Calculations on one Co atom adsorbed on two Mo monolayers grown pseudomorphically on Ta(110) with r²SCAN+rVV10 (remark: the added element's arrangement is assumed) yield a distance to the nearest Mo atom (at its lowest site) of 2.39 Å, a height above the clean surface's outermost atom (at its lowest site) of 1.65 Å, a Bader charge (at its lowest site) of -0.31 e and a magnitude of its Hirshfeld spin moment (at its lowest site) of 1.98 μB.
With r²SCAN+rVV10, we obtain for an isolated W adatom on Mo(110) with 25% Cu in the top layer (remark: the added element's arrangement is assumed) a distance to the nearest Mo atom (at the easiest hop's saddle) of 2.27 Å, a height above the clean surface's outermost atom (at the easiest hop's saddle) of 1.72 Å, a Bader charge (at the easiest hop's saddle) of -0.06 e and a magnitude of its Hirshfeld spin moment (at the easiest hop's saddle) of 0.00 μB.